DFT results

An In atom (with a share of the trapped electrons; neighbours O at 2.09, 2.23, 2.31 and 2.42 Å; nearest metal Zn at 2.79 Å; 1.69 Å from the defect) at an O vacancy holding one H (charge -1; as H on metal; the missing O was bonded to 2 In and 1 Zn; nearest metals Zn at 1.7 Å, In at 1.7 Å, In at 2.3 Å, Zn at 3.2 Å and In at 3.3 Å) in low-density a-InGaZnO4 (ρ = 5.53 g/cm³) was studied in r2SCAN ΔSCF (remark: not checked against measurements; a learned potential made the glass; metals trap two of the electrons, and in HSE06 such forms are almost never as stable as charge +1; without the cell's charged background, about 0.2 eV higher per unit of positive charge), where its In 3d core-level shift (CLS) from the mean In binding energy in the pristine film equals -0.54 eV.